{"compound": "Co4 cluster adsorbed on clean alpha-MoO3(010)", "system": "lowest heaped or upright form", "method": "r2SCAN+rVV10", "remark": "may include a change of the surface itself; an atom lies within the surface", "r_min(Co-Co) within the cluster [angstrom]": 2.36, "distance to the nearest surface O atom [angstrom]": 1.84, "total Bader charge of the cluster [e]": 3.48, "net spin magnetisation of the cluster by Hirshfeld partitioning [Bohr magnetons]": 6.6, "E_adh (vs. isolated cluster at its as-adsorbed geometry, positive if bound) [eV]": 9.14}